Computed values

crystal  symmetry  functional  result
Co-In-Tl compound Co₄InTl  #187  DFT (LDA)  mass density 11.56 g/cm3; avg. NN distance rNN 2.462 angstrom; unit-cell edge length a 4.277 angstrom; c-axis length 5.031 angstrom; average of the 11 shortest interatomic distances from the Tl site 2.651 angstrom
magnesium cadmium oxide Mg₂Cd₃O₅  #44  DFT-r2SCAN  mass density 5.394 g/cm3; avg. NN distance rNN 2.052 angstrom; unit-cell edge length a 3.404 angstrom; cell length b 17.69 angstrom; c-axis length 4.763 angstrom; average of the 4 shortest interatomic distances from the Cd site 2.201 angstrom
Hg₅STe₄  #139  DFT-PBE  mass density 9.197 g/cm3; avg. NN distance rNN 2.894 angstrom; unit-cell edge length a 4.279 angstrom; c-axis length 30.48 angstrom; average of the 6 shortest interatomic distances from the Hg site 3.035 angstrom
titanium platinum selenide TiPtSe₄  #10  PBE+D3(BJ)  mass density 7.452 g/cm3; avg. NN distance rNN 2.539 angstrom; unit-cell edge length a 5.658 angstrom; cell length b 3.642 angstrom; c-axis length 6.045 angstrom; cell angle beta (conventional cell) 91.64 degrees